Calculated properties

DD-r2SCANH with spin-orbit coupling predicts that Si3O4BrCl3 [C2] has a theoretical band gap of 9.3 eV.

r2SCAN predicts that Cd6Li4Se5S3 [P-4m2] has a net magnetic moment of 0.0 μB/atom.